Q: What does DFT (PBEsol) give for a neutral H interstitial in zinc-blende ZnS (space group F-43m) (32-atom cell)?
A: The largest atomic shift in the host crystal is 0.578 Å.

Task: estimate the DFT (PBEsol) result for neutral copper in an interstitial position (Cu_i) in SbFeSe3 (space group R3) (30 atoms/cell).
Answer: largest atomic shift in the host crystal 0.307 Å

Q: What does DFT (PBE) give for a neutral Se interstitial in Cd3SSeTe (space group P3m1) (24-atom cell)?
A: The largest atomic shift in the host crystal is 1.279 Å.

Task: estimate the r2SCAN meta-GGA result for a neutral B interstitial in Ga2BAs3 (space group P3m1) (24-atom cell).
Answer: largest atomic shift in the host crystal 0.736 Å

Q: What does DFT (PBE) give for neutral hydrogen in an interstitial position (H_i) in CaC2-type lanthanum dicarbide (24 atoms/cell)?
A: The largest atomic shift in the host crystal is 0.067 Å.

Task: estimate the DFT (PBE) result for the neutral titanium self-interstitial (Ti_i) in dititanium carbide (Ti2C) (space group Fd-3m) (24 atoms/cell).
Answer: largest atomic shift in the host crystal 1.553 Å

Q: What does DFT (PBEsol) give for a neutral H vacancy in BaTlSiH (space group P3m1) (36-atom cell)?
A: The largest atomic shift in the host crystal is 0.144 Å.

Task: estimate the DFT (PBE) result for neutral lithium in an interstitial position (Li_i) in Al2NP (space group R3m) ((0001) biaxial strain ε = +0.75% (indexed on the ordered crystal's axes), 28 atoms per cell).
Answer: largest atomic shift in the host crystal 0.133 Å

Q: What does DFT (PBEsol) give for neutral oxygen in an interstitial position (O_i) in ordered Cs0.5K0.5Ag2Cl2I0.5Br0.5 (space group Pm) (24 atoms/cell)?
A: The largest atomic shift in the host crystal is 0.747 Å.

Task: estimate the DFT (PBE) result for a neutral Nb vacancy in NbPO5 (space group P4/nmm) (28-atom cell).
Answer: largest atomic shift in the host crystal 0.255 Å

Q: What does DFT (PBEsol) give for neutral lithium in an interstitial position (Li_i) in Sc2Ga2SiO8 (space group C2/m) (39 atoms/cell)?
A: The largest atomic shift in the host crystal is 0.523 Å.

Task: estimate the r2SCAN meta-GGA result for neutral carbon in an interstitial position (C_i) in BaPtSi3 (space group I4mm) (25 atoms/cell).
Answer: largest atomic shift in the host crystal 0.458 Å